{"compound": "gaseous SiH3(NMe2)", "system": "name: (dimethylamino)silane", "method": "ωB97M-V//ωB97X-D3(BJ)", "N 2p share of the orbital emptied by vertical ionization [%]": 68, "H 1s share of the orbital emptied by vertical ionization [%]": 26, "root-mean-square radius of the orbital emptied by vertical ionization [Å]": 1.6}
{"compound": "gaseous AlH(NH2)2", "system": "name: diamidohydridoaluminium", "method": "ωB97M-V//ωB97X-D3(BJ)", "N 2p share of the orbital emptied by vertical ionization [%]": 99, "root-mean-square radius of the orbital emptied by vertical ionization [Å]": 1.9}
{"compound": "gaseous Cu(NMe2)2", "system": "name: bis(dimethylamido)copper", "method": "ωB97M-V//ωB97X-D3(BJ)", "remark": "spin-contaminated", "N 2p share of the orbital emptied by vertical ionization [%]": 74, "H 1s share of the orbital emptied by vertical ionization [%]": 15, "Cu 3d share of the orbital emptied by vertical ionization [%]": 9, "root-mean-square radius of the orbital emptied by vertical ionization [Å]": 1.5}
{"compound": "gaseous Zn(NMe2)", "system": "name: (dimethylamido)zinc", "method": "ωB97M-V//ωB97X-D3(BJ)", "N 2p share of the orbital emptied by vertical ionization [%]": 74, "H 1s share of the orbital emptied by vertical ionization [%]": 18, "root-mean-square radius of the orbital emptied by vertical ionization [Å]": 1.5}
{"compound": "gaseous Hf(NMe2)2(OH)2", "system": "name: bis(dimethylamido)dihydroxohafnium", "method": "ωB97M-V//ωB97X-D3(BJ)", "N 2p share of the orbital emptied by vertical ionization [%]": 74, "H 1s share of the orbital emptied by vertical ionization [%]": 18, "root-mean-square radius of the orbital emptied by vertical ionization [Å]": 2.3}
{"compound": "gaseous Ta(NtBu)(OH)3", "system": "name: (tert-butylimido)trihydroxotantalum", "method": "ωB97M-V//ωB97X-D3(BJ)", "N 2p share of the orbital emptied by vertical ionization [%]": 59, "Ta 5d share of the orbital emptied by vertical ionization [%]": 19, "C 2p share of the orbital emptied by vertical ionization [%]": 12, "root-mean-square radius of the orbital emptied by vertical ionization [Å]": 1.6}
{"compound": "gaseous ZrF4(NHMe2)", "system": "name: (dimethylamine)tetrafluorozirconium", "method": "ωB97M-V//ωB97X-D3(BJ)", "N 2p share of the orbital emptied by vertical ionization [%]": 57, "H 1s share of the orbital emptied by vertical ionization [%]": 18, "C 2p share of the orbital emptied by vertical ionization [%]": 10, "F 2p share of the orbital emptied by vertical ionization [%]": 7, "root-mean-square radius of the orbital emptied by vertical ionization [Å]": 1.7}
{"compound": "gaseous MgCl(NEt2)", "system": "name: chloro(diethylamido)magnesium", "method": "ωB97M-V//ωB97X-D3(BJ)", "N 2p share of the orbital emptied by vertical ionization [%]": 76, "H 1s share of the orbital emptied by vertical ionization [%]": 18, "root-mean-square radius of the orbital emptied by vertical ionization [Å]": 1.5}
{"compound": "gaseous GaH(NH2)2", "system": "name: diamidohydridogallium", "method": "ωB97M-V//ωB97X-D3(BJ)", "N 2p share of the orbital emptied by vertical ionization [%]": 99, "root-mean-square radius of the orbital emptied by vertical ionization [Å]": 1.9}
{"compound": "gaseous ZrH(NHMe)3", "system": "name: hydridotris(methylamido)zirconium", "method": "ωB97M-V//ωB97X-D3(BJ)", "N 2p share of the orbital emptied by vertical ionization [%]": 74, "H 1s share of the orbital emptied by vertical ionization [%]": 14, "Zr 4d share of the orbital emptied by vertical ionization [%]": 7, "root-mean-square radius of the orbital emptied by vertical ionization [Å]": 1.6}
{"compound": "gaseous AlMe2(NSi2H6)", "system": "name: (disilylamido)dimethylaluminium", "method": "ωB97M-V//ωB97X-D3(BJ)", "N 2p share of the orbital emptied by vertical ionization [%]": 65, "H 1s share of the orbital emptied by vertical ionization [%]": 27, "root-mean-square radius of the orbital emptied by vertical ionization [Å]": 1.8}
{"compound": "gaseous PN", "system": "name: phosphorus mononitride", "method": "ωB97M-V//ωB97X-D3(BJ)", "N 2p share of the orbital emptied by vertical ionization [%]": 65, "N 2s share of the orbital emptied by vertical ionization [%]": 13, "P 3p share of the orbital emptied by vertical ionization [%]": 12, "P 3s share of the orbital emptied by vertical ionization [%]": 5, "share of the orbital emptied by vertical ionization that lies outside the free atoms' occupied shells [%]": 4, "root-mean-square radius of the orbital emptied by vertical ionization [Å]": 1.3}
{"compound": "gaseous In(Me-amd)", "system": "name: (N,N'-dimethylacetamidinato)indium", "method": "ωB97M-V//ωB97X-D3(BJ)", "N 2p share of the orbital emptied by vertical ionization [%]": 87, "H 1s share of the orbital emptied by vertical ionization [%]": 10, "root-mean-square radius of the orbital emptied by vertical ionization [Å]": 1.8}
{"compound": "gaseous HiPr-amd", "system": "name: N,N'-diisopropylacetamidine", "method": "ωB97M-V//ωB97X-D3(BJ)", "N 2p share of the orbital emptied by vertical ionization [%]": 80, "C 2p share of the orbital emptied by vertical ionization [%]": 14, "root-mean-square radius of the orbital emptied by vertical ionization [Å]": 1.9}
{"compound": "gaseous Hguan", "system": "name: N,N'-diisopropyl-N'',N''-dimethylguanidine", "method": "ωB97M-V//ωB97X-D3(BJ)", "N 2p share of the orbital emptied by vertical ionization [%]": 77, "C 2p share of the orbital emptied by vertical ionization [%]": 10, "H 1s share of the orbital emptied by vertical ionization [%]": 9, "root-mean-square radius of the orbital emptied by vertical ionization [Å]": 1.9}
{"compound": "gaseous ZrF4(NH3)", "system": "name: amminetetrafluorozirconium", "method": "ωB97M-V//ωB97X-D3(BJ)", "N 2p share of the orbital emptied by vertical ionization [%]": 55, "F 2p share of the orbital emptied by vertical ionization [%]": 37, "N 2s share of the orbital emptied by vertical ionization [%]": 4, "root-mean-square radius of the orbital emptied by vertical ionization [Å]": 1.9}
{"compound": "gaseous Sn(NMe2)2", "system": "name: bis(dimethylamido)tin", "method": "ωB97M-V//ωB97X-D3(BJ)", "N 2p share of the orbital emptied by vertical ionization [%]": 74, "H 1s share of the orbital emptied by vertical ionization [%]": 17, "root-mean-square radius of the orbital emptied by vertical ionization [Å]": 2.3}
{"compound": "gaseous SnMe3(NEt2)", "system": "name: (diethylamido)trimethyltin", "method": "ωB97M-V//ωB97X-D3(BJ)", "N 2p share of the orbital emptied by vertical ionization [%]": 71, "C 2p share of the orbital emptied by vertical ionization [%]": 12, "H 1s share of the orbital emptied by vertical ionization [%]": 11, "root-mean-square radius of the orbital emptied by vertical ionization [Å]": 1.7}
{"compound": "gaseous HfEt(NMe2)3", "system": "name: tris(dimethylamido)(ethyl)hafnium", "method": "ωB97M-V//ωB97X-D3(BJ)", "N 2p share of the orbital emptied by vertical ionization [%]": 66, "H 1s share of the orbital emptied by vertical ionization [%]": 18, "C 2p share of the orbital emptied by vertical ionization [%]": 8, "Hf 5d share of the orbital emptied by vertical ionization [%]": 6, "root-mean-square radius of the orbital emptied by vertical ionization [Å]": 1.8}
{"compound": "gaseous MoO2Cl(NEtMe)", "system": "name: chloro(ethylmethylamido)dioxomolybdenum", "method": "ωB97M-V//ωB97X-D3(BJ)", "N 2p share of the orbital emptied by vertical ionization [%]": 56, "O 2p share of the orbital emptied by vertical ionization [%]": 11, "H 1s share of the orbital emptied by vertical ionization [%]": 10, "C 2p share of the orbital emptied by vertical ionization [%]": 8, "Cl 3p share of the orbital emptied by vertical ionization [%]": 6, "Mo 4d share of the orbital emptied by vertical ionization [%]": 6}
{"compound": "gaseous SiF4(NMe3)", "system": "name: tetrafluoro(trimethylamine)silicon", "method": "ωB97M-V//ωB97X-D3(BJ)", "N 2p share of the orbital emptied by vertical ionization [%]": 50, "H 1s share of the orbital emptied by vertical ionization [%]": 18, "F 2p share of the orbital emptied by vertical ionization [%]": 14, "C 2p share of the orbital emptied by vertical ionization [%]": 10, "root-mean-square radius of the orbital emptied by vertical ionization [Å]": 1.7}
{"compound": "gaseous BCl2(NHtBu)", "system": "name: (tert-butylamino)dichloroborane", "method": "ωB97M-V//ωB97X-D3(BJ)", "N 2p share of the orbital emptied by vertical ionization [%]": 59, "Cl 3p share of the orbital emptied by vertical ionization [%]": 17, "C 2p share of the orbital emptied by vertical ionization [%]": 15, "root-mean-square radius of the orbital emptied by vertical ionization [Å]": 1.8}
{"compound": "gaseous Ga(NHMe)3", "system": "name: tris(methylamido)gallium", "method": "ωB97M-V//ωB97X-D3(BJ)", "N 2p share of the orbital emptied by vertical ionization [%]": 86, "H 1s share of the orbital emptied by vertical ionization [%]": 11, "root-mean-square radius of the orbital emptied by vertical ionization [Å]": 2.1}
{"compound": "gaseous pyrimidine", "method": "ωB97M-V//ωB97X-D3(BJ)", "N 2p share of the orbital emptied by vertical ionization [%]": 78, "C 2p share of the orbital emptied by vertical ionization [%]": 8, "N 2s share of the orbital emptied by vertical ionization [%]": 6, "H 1s share of the orbital emptied by vertical ionization [%]": 5, "root-mean-square radius of the orbital emptied by vertical ionization [Å]": 1.8}